HfZrTa2Si2, (100) film, about 8 Å thick, with Mo for the outermost Ta / HSE / density of states within about 0.2 eV of the Fermi level: 0.455 states/eV per atom / spin polarisation near the Fermi level: -1.80 % / largest spin moment on one atom: 0.285 μB
Co2Cu5 in I4/mmm, (110) surface, 8.8 Å film / GGA-PBEsol / density of states within about 0.2 eV of the Fermi level: 0.646 states/eV per atom / spin polarisation near the Fermi level: -43.87 % / largest spin moment on one atom: 1.803 μB